{"compound": "Hf6BSnSi", "space_group": "P-6", "method": "PET-OMat-S (machine-learned potential)", "formation energy [eV/atom]": -0.46}
{"compound": "zinc-blende AlP", "space_group": "F-43m", "method": "PBEsol", "density [g/cm³]": 2.353, "mean distance to the nearest neighbour [Å]": 2.368, "lattice constant a [Å]": 5.469, "mean distance from the P site to its 4 nearest neighbours [Å]": 2.368, "experiment": "density 2.4 g/cm³ (cubic, 300 K), a = 5.467 Å (300 K)"}
{"compound": "TaTe2", "space_group": "R-3m", "method": "PBE+D3(BJ)", "remark": "without LO-TO splitting", "highest zone-center phonon frequency [cm-1]": 221}
{"compound": "Sr3P4", "space_group": "Fdd2", "method": "r2SCAN+rVV10", "mean electron effective mass [m_e]": 0.75}
{"compound": "SnAuMgAg", "space_group": "F-43m", "method": "rev-vdW-DF2", "volume [Å³/atom]": 19.5}
{"compound": "CrBaSi2O7", "space_group": "Cmcm", "method": "PBE+U", "volume [Å³/atom]": 13.6}
{"compound": "ZrVCo4Si4", "space_group": "C2/m", "method": "PET-OMat-S (machine-learned potential)", "volume [Å³/atom]": 13.0}
{"compound": "Mo2Ta2O11", "space_group": "R-3m", "method": "r2SCAN+D3(BJ)-ATM", "remark": "doubtful", "hole mass (harmonic mean over directions) [m_e]": 2.289}
{"compound": "Pb2AsTaO6", "space_group": "Amm2", "system": "uniaxial strain ε = +1% along [001]", "method": "HSE06@PBE", "theoretical smallest direct gap [eV]": 2.432}
{"compound": "Zr2TiSnS8", "space_group": "P2/m", "system": "+1.5% uniaxial strain along [100], other dimensions held", "method": "PBE+D3(BJ)", "density of states within about 0.4 eV of the Fermi level [states/eV per atom]": 0.130, "energy relative to the unstrained cell [meV/atom]": 1.744, "uniaxial stress, positive in tension [GPa]": 1.871}
{"compound": "ordered Ta0.5Nb0.5P", "space_group": "Cm", "method": "PET-MAD-S 1.6 (machine-learned potential)", "bulk modulus [GPa]": 170}
{"compound": "SnTiSr2O6", "space_group": "I4/m", "system": "at 2 gigapascals", "method": "PBE", "change in volume [%]": -1.271}
{"compound": "Al3AsSb2", "space_group": "Imm2", "method": "PBE0@PBE", "theoretical smallest direct gap [eV]": 2.368}
{"compound": "Ta2O5", "space_group": "Pmmn", "system": "uniaxial strain ε = -2.25% along [010]", "method": "PBE", "mean electron effective mass [m_e]": 0.51}
{"compound": "CuScW2O8", "space_group": "P2", "method": "PBEsol", "mean distance from the Sc site to its 6 nearest neighbours [Å]": 2.101}
{"compound": "NiMnP2S6", "system": "free-standing 2D crystal, uniaxial strain of +2% parallel to the shortest primitive vector, no Poisson relaxation", "method": "SevenNet-l3i5 (machine-learned potential)", "energy relative to the unstrained cell [meV/atom]": 1.944, "uniaxial stress, positive in tension [N/m]": 1.001}
{"compound": "cubic perovskite MgCsF3", "system": "uniaxial strain ε = +3% along [111]", "method": "MACE-MPA-0 (machine-learned potential)", "volume [Å³/atom]": 15.6}
{"compound": "ordered Sn0.5Ge0.5Se2", "space_group": "P2/m", "system": "uniaxial strain ε = +2% along [001]", "method": "SCAN", "remark": "doubtful", "density of states within about 0.2 eV of the Fermi level [states/eV per atom]": 0.092}
{"compound": "BaPbRu2O6", "space_group": "I-42m", "method": "SevenNet-l3i5 (machine-learned potential)", "formation energy [eV/atom]": -1.31}
{"compound": "BaCr2As2", "space_group": "I4/mmm", "method": "optB88-vdW", "volume [Å³/atom]": 21.8}
{"compound": "Pb4SnS2Te3", "space_group": "C2/m", "method": "PBEsol", "lattice constant a [Å]": 13.83, "lattice constant b [Å]": 6.236, "lattice constant c [Å]": 9.773, "density [g/cm³]": 7.752, "mean distance to the nearest neighbour [Å]": 2.984, "β of the conventional cell [°]": 134.9}
{"compound": "TiMg4SiO8", "space_group": "F-43m", "method": "MACE-MPA-0 (machine-learned potential)", "longitudinal speed of sound in a polycrystal [km/s]": 9.012, "transverse speed of sound in a polycrystal [km/s]": 5.108, "elastic Debye temperature [K]": 776.7}
{"compound": "ordered Zr0.5Ti0.5O2", "space_group": "Pmmm", "system": "uniaxial strain ε = +2% along [001]", "method": "r2SCAN", "longest distance from Zr to its first shell of neighbours [Å]": 2.118, "mean transverse strain [%]": -0.249}
{"compound": "ordered Cd0.5Hg0.5S", "space_group": "P3m1", "system": "uniaxial strain ε = +2% along [0001]", "method": "PBEsol", "remark": "doubtful: the gap is so narrow that the bands may be crossed or inverted", "theoretical band gap [eV]": 0.13}